Compound; Functional; d(C_ads–Rh_surf), shortest [Å]; d(O_ads–Rh_surf), shortest [Å]; Longest intra-adsorbate C-C bond length [Å]; Maximum C–H bond distance in the adsorbate [Å]; Length of the C–O bond in the adsorbed state [Å]
CH₂C(O)CHCC adsorbed on the Rh (100) facet; rev-vdW-DF2; 1.98; 2.02; 1.49; 1.10; 1.32